Compound & Space group & Method & ΔE_mix vs. Pm Zr4Pt4SnGeSi2 and Pm Zr4Pd4SnGeSi2 [meV per atom] \\
\hline
Sn2Pt3Pd5Zr8Ge2Si4 & Cm & r2SCAN0 & -0.865 \\